Compound	Symmetry	System	Method	Result
Pb1 S1 Se1 Zn1	P3m1	-	GLLB-SC	conduction-band effective mass 0.88 mₑ
Cd4Se3S	Pm-3m	-1% biaxial strain in the (001) plane	PBEsol	E(ε) − E(0) 2.124 meV atom⁻¹; average in-plane normal stress (+ tensile, − compressive) -1.506 GPa
HfTiB2	P21/m	+1% biaxial strain in the (001) plane	PET-OMat-S (machine-learned potential)	E(ε) − E(0) 3.075 meV atom⁻¹; average in-plane normal stress (+ tensile, − compressive) 4.071 GPa
ordered SrHf0.5Zr0.5O3	Pmm2	-	MACE-MPA-0 (machine-learned potential)	modulus of rigidity (Hill average) 59.92 GPa; E_Hill 157.6 GPa